InGaZnO₄ with an amorphous structure, Ga atom (with a share of the trapped electrons; neighbours O at 1.89, 1.90 and 1.91 Å; nearest metal Zn at 2.46 Å; 2.65 Å from the defect) at interstitial H (charge -1; as a hydroxyl; nearest metals In at 2.6 Å, Zn at 2.6 Å, Ga at 2.7 Å, In at 2.7 Å and In at 2.7 Å) by LAK ΔSCF on r2SCAN geometries (remark: not checked against measurements; a learned potential made the glass; metals trap two of the electrons, and in HSE06 such forms are almost never as stable as charge +1; without the cell's charged background, about 0.2 eV higher per unit of positive charge) → core-level Ga 2p binding-energy shift (relative to its element's mean in the defect-free film) -0.43 eV
zincite (ZnO), Ga_Zn-Li_Zn complex, charge 0, atom: Ga with 4 O at 1.84 to 1.89 Å, part of the defect by HSE06 ΔSCF on r2SCAN geometries (remark: such values missed their lab check, which had only other elements) → core-level Ga 2p binding-energy shift (relative to Ga on Zn's site at charge +1) -0.54 eV
Ga₂O₃ with an amorphous structure, metal with a share of the trapped electrons at interstitial H (charge -1; with two electrons trapped on metals) by LAK ΔSCF on r2SCAN geometries (remark: not checked against measurements; a learned potential made the glass; without the cell's charged background, about 0.2 eV higher per unit of positive charge; most sites include a lasting rearrangement of the glass; most sites are probably less stable than at charge +1) → core-level Ga 2p binding-energy shift (relative to its element's mean in the defect-free film, mean over 29 sites where that is Ga) -0.58 eV, core-level Ga 2p binding-energy shift (relative to its element's mean in the defect-free film, lowest of 29 sites where that is Ga) -1.17 eV, core-level Ga 2p binding-energy shift (relative to its element's mean in the defect-free film, highest of 29 sites where that is Ga) 0.11 eV, core-level Ga 2p binding-energy shift (relative to its element's mean in the defect-free film, mean over the 20 sites where it's bonded to 3 O) -0.60 eV, core-level Ga 2p binding-energy shift (relative to its element's mean in the defect-free film, mean over the 8 sites where it's bonded to 4 O) -0.60 eV
amorphous oxide with a metal composition of In:Ga:Zn = 2:1:2, Ga atom (neighbours O at 1.89, 1.90, 1.92 and 2.10 Å; H at 1.71 Å; nearest metal In at 3.11 Å; 1.71 Å from the defect) at an O vacancy holding one H (charge +1; as H on metal; the missing O was bonded to 3 In and 1 Ga; nearest metals Ga at 1.9 Å, In at 2.2 Å, In at 2.4 Å, In at 2.5 Å and Ga at 3.4 Å) by r2SCAN ΔSCF (remark: not checked against measurements; a learned potential made the glass; without the cell's charged background, about 0.2 eV higher per unit of positive charge) → core-level Ga 2p binding-energy shift (relative to its element's mean in the defect-free film) 0.34 eV
amorphous In-Ga-Zn oxide (In:Ga:Zn = 1:3:6), Ga atom (with a share of the trapped electrons; neighbours O at 1.84, 1.85 and 2.02 Å; nearest metal Ga at 2.51 Å; 1.67 Å from the defect) at an O vacancy (charge 0; the missing O was bonded to 1 In, 2 Ga and 1 Zn; nearest metals Ga at 1.7 Å, Ga at 1.7 Å, Zn at 1.8 Å, In at 2.7 Å and Ga at 3.2 Å) by LAK ΔSCF on r2SCAN geometries (remark: not checked against measurements; a learned potential made the glass) → core-level Ga 2p binding-energy shift (relative to its element's mean in the defect-free film) 0.17 eV
commensurately strained Al₀.₂₅Ga₀.₇₅N on (0001) GaN, Ga atom (bonded to 1 H at 1.83 Å and 4 N at 1.99 to 2.02 Å; bonded to the added H; 1.6 Å into the Al0.25Ga0.75N from the interface at the Ga face (0001) of GaN) at interstitial H (charge -1; 2.3 Å into the Al0.25Ga0.75N from the interface at the Ga face (0001) of GaN) in a stack by r2SCAN ΔSCF on HSE06 geometries (remark: atoms' shifts narrowly missed their lab check; one small model of the interface; the alloy is an ordered stand-in) → core-level Ga 2p binding-energy shift (relative to the same atom without the defect) -0.72 eV
amorphous HfO2 on amorphous InGaZnO4, Ga atom (bonded to 4 O at 1.82 to 1.90 Å; 2.9 Å from the defect's centre; 6.9 Å into the amorphous InGaZnO4 from the interface) at an O vacancy (charge +2; 5.2 Å into the amorphous InGaZnO4 from the interface) in a stack by PBEsol ΔSCF on HSE06 geometries (remark: atoms' shifts narrowly missed their lab check; one small model of the interface; includes a wider rearrangement of the stack; atoms move off their sites) → core-level Ga 2p binding-energy shift (relative to the mean line inside the amorphous InGaZnO4 without the defect) -0.02 eV, initial-state part of the Ga 2p shift (relative to the mean line inside the amorphous InGaZnO4 without the defect) -0.03 eV, final-state (screening) part of the Ga 2p shift (relative to the mean line inside the amorphous InGaZnO4 without the defect) 0.01 eV
SiO₂ on polar-face GaN, Ga atom (bonded to 4 N at 1.94 to 1.97 Å; 4.9 Å from the defect's centre; 5.9 Å into the GaN from the interface at the Ga face (0001) of GaN) at interstitial H (charge -1; 5.2 Å into the GaN from the interface at the Ga face (0001) of GaN) in a stack by PBEsol ΔSCF on HSE06 geometries (remark: atoms' shifts narrowly missed their lab check; one small model of the interface) → core-level Ga 2p binding-energy shift (relative to the mean line inside the GaN without the defect) -0.29 eV, initial-state part of the Ga 2p shift (relative to the mean line inside the GaN without the defect) -0.30 eV, final-state (screening) part of the Ga 2p shift (relative to the mean line inside the GaN without the defect) 0.01 eV